InSb (space group F-43m), Y_In at the (111) intrinsic stacking fault, charge 0; r2SCAN (VASP) (remark: not checked against measurements); ΔE_seg (site adjacent to the fault plane, nearest position, negative = segregation favored) -0.110 eV; change in the fault energy per 1% of sites (of the In sites, estimated for a dilute random solution) -1.8 mJ/m²
elementary step CCHC* + * → CCC* + H* on Al3Ti(110) with Al termination; harmonic transition-state theory on r2SCAN+rVV10//rev-vdW-DF2 (remark: the same calculation in rev-vdW-DF2 missed its lab check on barriers); log10 of the forward rate coefficient in s⁻¹ at 200 °C -1.5; log10 of the forward rate coefficient in s⁻¹ at 300 °C 1.1; log10 of the forward rate coefficient in s⁻¹ at 400 °C 2.9; log10 of the reverse reaction rate per site in s⁻¹ at unit coverages and 300 °C -1.3
aqueous cleavage of the Sn-O bond of Sn(CH3)(OH)2-OSn(OH)2CH3 (a cluster model of a tin-oxo resist) by HO2⁻ (keeping its O-O bond), 3 further explicit waters, etchant at 1 mol/L, a path on which the metal first binds the new group; ωB97M-V/SMD//B3LYP-D4 (remark: this method missed its lab check; the change with temperature is unreliable; rough, as its top isn't a saddle; the metal has fewer neighbors than in many solids, so may react far more easily than its film; the metal may hold too few waters; ωB97M-V's barriers on metals are below measured ones; forms with a further bridge, which can be much lower, were left out); overall free-energy barrier ΔG‡ (80 °C, largest climb from the reactants or any earlier minimum) 37.3 kJ/mol; lg(k/s⁻¹) per bond from Eyring theory at 80 °C and c(etchant) = 1 mol/L 7.4
gas-phase reaction MoH2(EtCp)2 → Mo(EtCp)2 + H2; a collision-limit estimate on ωB97M(2)//PBE0-D3(BJ) with Lindemann falloff (remark: not checked against measurements; the products need a change of spin); upper bound on the rate constant as log10(k/s⁻¹), 300 °C, 100 Pa N2 5.3
ferroelectric NbLiO3 (space group R3c), Na(Li); HSE06 hybrid DFT (remark: this charge state isn't settled); shortest Na–O bond length, q = +4 2.10 angstrom; displacement of Na from the lattice site in charge state +4 0.31 angstrom; shortest Na–O bond length, q = 0 2.18 angstrom; displacement of Na from the lattice site in charge state 0 0.14 angstrom
V_O near the interface of m-HfO2 (001) over amorphous SiO2, 1.7 Å into the monoclinic HfO2 from interface 2, at a site bonded to 3 Hf; TASK (remark: one site in one model; shallow levels aren't counted); q_stable at EF = E_VBM of monoclinic HfO2 2 e; most stable charge state with the Fermi level at the conduction-band minimum of monoclinic HfO2 -2 e
gas-phase dissociation AlCl3(py) → AlCl3 + pyridine, py: pyridine; B2GP-PLYP-D3(BJ)//ωB97X-D3(BJ) (remark: not checked against measurements); BDE(0 K) 1.81 eV
Si-H scission by HF2⁻ (aq., Si(GeH3)F2-H cluster for SiGe), 3 further explicit waters, etchant at 1 mol/L, associative path; B3LYP-D4/C-PCM (remark: this method missed its lab check); rise in G at 25 °C evaluated between the same two points as the ωB97M-V barrier 40.0 kJ/mol
zinc-blende GaP, Fe(i); HSE06 hybrid DFT (remark: a lower state may be missing; this method missed its lab check on levels); zero-phonon line for hole capture in charge state 0 1.76 eV; lattice reorganization energy λ (h⁺ capture, initial q = 0) 0.37 eV; luminescence band maximum for radiative capture of a hole by the defect with charge 0 1.39 eV; FWHM at 300 K of the luminescence from hole capture by a centre of charge 0 0.34 eV
CrOF + F channel of gas-phase CrOF2 dissociation; r2SCAN-D4//ωB97X-D3(BJ) (remark: not checked against measurements); BDE(0 K) 5.13 eV
non-crystalline TiO2 with 4.1 surface OH groups per square nanometer, reaction [C6H6N]* + MoO2Cl2 → Cl* + [C6H6N]MoO2Cl at a full inhibitor layer of aniline (bound by aniline + OH* → C6H6N* + H2O; 2.7 per nm²), less one molecule per cell,, 1.46 nm² cell; r2SCAN+rVV10 (remark: not checked against measurements; one patch of a glass that a learned potential made); energy change of reaction from isolated reactants to adsorbed products -1.29 eV
amorphous SiO2 with 4.1 OH per nm², AlCl3 adsorbed on a full inhibitor layer of (dimethylamino)trimethylsilane (bound by SiMe3(NMe2) + H* → SiC3H9* + C2H7N; 2.8 per nm²), less one molecule per cell,, 1.45 nm² cell; optB88-vdW//r2SCAN+rVV10 (remark: not checked against measurements; one patch of a glass that a learned potential made; the slab has a lower form); adsorption energy of the intact molecule, negative when bound -1.48 eV
AlNi (space group Pm-3m), under a constant hydrostatic pressure of 8 GPa, in tension along [111], other stresses relaxed, stress and strain counted from the hydrostatic state; r2SCAN meta-GGA (remark: not checked against measurements; approximate; only a few wavevectors were tested); critical true stress σc (phonon instability occurs first) 28.1 GPa; engineering strain at which the crystal first becomes unstable in tension 14.5 %
Si(100)-(2×1) with one H on each dimer atom and adsorbed CH3F, coverage 0.85 per nm², intact; r2SCAN+rVV10; min. nonbonded d(F···Si), F in adsorbate, Si in surface 3.17 angstrom; largest C-F bond length change, adsorbed minus free molecule 0.009 angstrom; largest C-H bond length change, adsorbed minus free molecule -0.001 angstrom
TiN(001)/a-ZrO2/TiN(001) MIM structure with 5.2 added oxygen atoms per nm², mean line of the regular O atoms 3 to 5.5 Å from the metal in the amorphous ZrO2 in a stack; PBEsol ΔSCF on r2SCAN geometries (remark: one small model of the interface; the oxide's binding energies are probably too high); binding energy of the oxygen 1s core level from the Fermi energy, calibrated using one experimental line 530.13 eV
reaction IrS2⁺(g, rearranged) → IrS(g) + S⁺(g); ωB97M-V//ωB97X-D3(BJ) (remark: not checked against measurements; unsure, as CCSD(T) disagrees; a ground state's spin is unsure; spin-contaminated); reaction energy for dissociation at 0 K 5.70 eV
gaseous CH3C≡CH, name: propyne; ωB97M-V//ωB97X-D3(BJ); cation relaxation energy (E_relaxed − E_neutral geometry) -0.16 eV
monoclinic HfO2 (space group P21/c), Ir(Hf), in its lowest form at each charge; r2SCAN meta-GGA (remark: the spin is unsure; not checked against measurements); defect relaxation volume in charge state +1 at EF = E_VBM -5.1 Å³; V_rel (q = +1, EF = CBM) -4.3 Å³; dE_f/dε_∥ ((001) biaxial strain, tension positive, charge state +1, EF = E_VBM) 76 meV/%; strain derivative of the defect formation energy under uniaxial tension along [100], charge state +1, Fermi level at the VBM 42 meV/%
electron-impact fragmentation of InCl(OH)2 gas into the positive ion InCl(OH)⁺ and the negative ion OH⁻; CCSD(T)//ωB97X-D3(BJ) (remark: not checked against measurements); thermochemical onset at 0 K 9.73 eV
clean TiN (100) facet, reaction WF6 → WF6* (between the inhibitors) at a full inhibitor layer of aniline (bound by aniline → C6H6N* + ½ H2; 4.5 per nm²), less one molecule per cell,, 1.78 nm² cell; r2SCAN+rVV10 (remark: not checked against measurements); energy change of reaction from isolated reactants to adsorbed products -2.60 eV
Hf0.5Zr0.5O2 (polar orthorhombic Pca2₁) doped with Sc on 12.5% of the cation sublattice and charge-balanced by vacancies on 3.12% of O sites, (001) film at -2% biaxial strain, one quasi-random Hf14Zr14Sc4O62 cell; DFT (PBEsol) (remark: not checked against measurements; the polar phase is strongly distorted); mean static dielectric constant at fixed strain 28.9; film k value (static, out-of-plane, fixed strain) 39.4; tr(ε∞)/3 5.25; low-frequency dielectric constant along [100], the long axis, at constant strain 21.6; ε22(0), electronic plus ionic, at fixed strain 25.7; static relative permittivity εr along the polar c-axis at constant strain 39.4
rutile TiO2 with 1 Sc for Ti and 1 interstitial Li in 8 formula units, lowest arrangement found, stress-free, space group P1, the ideal rutile cell's axes a ≤ b; DFT (PBEsol) (remark: not checked against measurements; functionals disagree on whether it's polar; undoped rutile TiO2 comes out much too soft; includes local shifts around the defects); average polar displacement of Ti along a 0.015 angstrom; mean polar off-centring of titanium along the b axis 0.034 angstrom; average polar shift of Ti in the c direction 0.013 angstrom
the aqueous oxidation of the Si-H bond of SiHF2-H by HO2⁻, 3 further explicit waters, etchant at 1 mol/L, multistep oxidation; ωB97M-V/SMD//B3LYP-D4 (remark: this method missed its lab check); Gibbs free energy of association of the separated reactants into the reactant complex at 25 °C 20.2 kJ/mol; Gibbs free energy of the first intermediate (adduct) relative to the separated reactants at 25 °C -55.3 kJ/mol; free energy of intermediate 2 (an adduct) with respect to the isolated reactants at 25 °C 9.7 kJ/mol; Gibbs energy of the third transition state relative to the separated reactants (Si-O forms and Si-O breaks, 25 °C) 24.6 kJ/mol; Gibbs energy ΔG at 25 °C of the third intermediate (an adduct) referenced to infinitely separated reactants 2.4 kJ/mol; ΔG‡ of TS4 measured from the separated reactants at 25 °C (step with 4 H transfers) 21.4 kJ/mol
Sc-substituted GaN in the layered hexagonal phase, kept flat, with Sc at 16.7% cation-site occupancy, clamped to the wurtzite phase's (0001) plane at -3% biaxial strain, one quasi-random Ga40Sc8N48 cell; r2SCAN+rVV10 (remark: not checked against measurements); unit-cell edge length a 3.138 angstrom; unit-cell dimension along the c axis 5.739 angstrom